DFT results

Crystal  System  Functional  Remark  σ(E_f) over sites, q = -1 [eV]
interstitial Cl in amorphous Ga-Zn oxide (Ga:Zn = 5:1)  Fermi level at the conduction band minimum, against ½Cl2  r2SCAN  a learned potential made the glass; not checked against measurements  0.23